crystal & space group & functional & result & measured \\
\hline
orthorhombic germanium monosulfide & No. 62 & DFT-HSE06 & computed band gap Eg 1.73 eV & band gap 1.65 eV \\
CaZnGeSe4 & No. 82 & DSH & computed band gap Eg 3.45 eV & - \\
MgS (magnesium sulfide) & No. 160 & DFT-r2SCAN & mass per unit volume 2.062 g/cm3; avg. NN distance rNN 2.451 Å; a-axis lattice constant 4.011 Å; lattice parameter c 58.63 Å; average distance from the Mg site to its 4 nearest neighbors 2.452 Å & MgS (Fm-3m): density 2.68 g/cm³ (pycnometry) \\
AgFe2IO6 & R3 & HISS & largest local spin magnetic moment μ_spin 4.135 μB & - \\